Calculated properties

Within PBE, the (100) surface of monoclinic AlNbO4 (C2/m) (11.7 Å film) is found to have a surface energy of 1.3 J/m2.
The (11-20) surface plane of rhombohedral AgInTe2 (R3m) (7.0 Å slab) was studied in PBE, where its surface energy equals 0.2 J/m2.